First-principles data

Sc2MgSiC (P4/mmm) by DFT (r2SCAN) -> interband ε2 (0.5 eV) 11, interband ε2 (0.75 eV) 12, interband ε2 (1 eV) 18, interband ε2 (1.25 eV) 18, interband ε2 (1.5 eV) 17, interband ε2 (2 eV) 17